* aqueous [MnF6]³⁻ ion, octahedral environment, total spin 2: ωB97M-V/SMD//B3LYP-D4 with no outer waters smallest Mn–F Wiberg bond index (WBI) 0.19, WBI_max(Mn–F) 0.40